compound & system & theory & d(Zn–Cl) of the new bond in the product [Å] \\
\hline
bare wurtzite ZnO(10-10) & etch step *ZnCl + HCl(g) → *ZnCl-Cl + H (on 1 O), where Cl is shared with Zn (HCl splitting its H-Cl bond; once the site has reacted with 1 HCl), 1.34 nm² cell & r2SCAN+rVV10 & 2.67 \\